- Ag2Te2S in P-1, Bi(Te) (next to 3 Ag and 1 Te), 1 in 12: LDA (remark: doubtful: it includes the strain energy of another functional's geometry) substitution energy E_sub 0.23 eV
- CoSc5 in C2/m: MACE-MPA-0 (machine-learned potential) heat of formation -0.09 eV atom⁻¹
- AlV3 in P4/mmm, Ta(V) (9-fold site), 16.7% Ta: AM05 average DOS within approximately ±0.4 eV of the Fermi level 0.858 states/eV per atom
- TaOCl2Br in C2/m, neutral Br vacancy, 30-atom cell: HSE06+D3(BJ) computed widest band gap in the vicinity of the Fermi level 2.009 eV, computed highest occupied to lowest unoccupied eigenvalue gap 1.438 eV, net magnetic moment of the simulation cell (spin only) 1 μ_B, maximum site-projected spin moment 0.206 μ_B
- TaWV2S8 in P-6m2, Cl substituting for S (site 4 of 4), 1 in 24: rVV10 lattice parameter a 3.256 Å, cell parameter along the c axis 24.21 Å, doped-site bond distance d_avg, averaged over the 3 nearest neighbours 2.546 Å, atomic volume change ΔΩ/Ω0 -0.892 %
- Ti2HfN(100) in Cmmm, 4.6 Å film: PBEsol average DOS within approximately ±0.2 eV of the Fermi level 1.319 states/eV per atom
- wurtzite ZnS in P6_3mc, Na(Zn), 1 in 18: vdW-DF2 (remark: doubtful) net magnetic moment of the simulation cell (spin only) 0.230 μ_B, maximum site-projected spin moment 0.023 μ_B
- inverse spinel TiMg2O4 in Imma, N(O) (next to 3 Mg and 1 Ti), 1 in 16: B3LYP net magnetic moment of the simulation cell (spin only) 1 μ_B, maximum site-projected spin moment 0.578 μ_B
- Pt2Al3 in P-3m1, Ga substituting for Al (6-fold site), 1 in 27: r2SCAN average DOS within approximately ±0.4 eV of the Fermi level 0.181 states/eV per atom
- K2MgC2O6 in R-3m, neutral C vacancy, 44-atom cell: PBEsol computed widest band gap in the vicinity of the Fermi level 2.488 eV, computed highest occupied to lowest unoccupied eigenvalue gap 0.000 eV
- andalusite (Al2SiO5), Hg(Al) (5-fold site), 1 in 8: mBEEF (remark: doubtful: it includes the strain energy of another functional's geometry) substitution energy E_sub 10.06 eV
- Zr3HfS8 in P2/m: rev-vdW-DF2 computed bandgap 0.86 eV